Calculated properties

Task: estimate the DFT-PBEsol result for randomly placed Ga atoms on Ru sites in hexagonal Ru (ruthenium metal) in P6₃/mmc, hexagonal (3.1 per 100 lattice sites).
Answer: typical d_NN(Ga–Ga) 3.72 angstrom, typical separation of Ga from its nearest Ru neighbour 2.65 angstrom and typical d_NN(Ru–Ru) 2.61 angstrom